Calculated properties

crystal & symmetry & case & theory & remark & result \\
\hline
Y2CoNi4Sn3 & P-4m2 & - & DFT-PBEsol & - & density 7.835 g/cm³; mean distance to the nearest neighbour 2.594 Å; lattice constant a 4.114 Å; lattice constant c 10.37 Å; mean distance from the Sn site to its first shell of neighbours 2.472 Å \\
HfZrS$_2$Se$_2$ & P1 & - & N12 & doubtful: it includes the strain energy of another functional's geometry & energy relative to the Cm order 0.059 meV/atom \\
RuRhNiAg & Cmm2 & - & DFT-PBEsol & - & volume 13.7 Å³/atom \\
InSH & Pm & uniaxial ε_[001] = +2%, ε$_⊥$ = 0 & TPSSh & - & calculated smallest direct gap 2.317 eV \\
La4AlSiNO8 & P21/c & - & r2SCANh & - & calculated smallest direct gap 4.958 eV \\
CoCuAs & P4/nmm & - & DFT-r2SCAN & - & density of states within about 0.2 eV of the Fermi level 0.571 states/eV per atom; spin polarisation near the Fermi level 39.79 %; largest spin moment on one atom 0.665 μB \\
Hf$_2$Fe$_6$B & Fm-3m & - & PET-OMat-S (machine-learned potential) & - & shear modulus (Hill average) 19.96 GPa; Young's modulus (Hill average) 57.40 GPa; elastic constant C11 157.8 GPa; elastic constant C12 152.2 GPa; elastic constant C44 53.91 GPa; Poisson's ratio (Hill average) 0.438 \\
InTa3Bi5 & P6/mmm & -1% biaxial strain in the (10-10) plane & DFT-HSE06 & doubtful: the k-mesh, or the interpolation on it, may be too coarse & density of states within about 0.2 eV of the Fermi level 0.430 states/eV per atom \\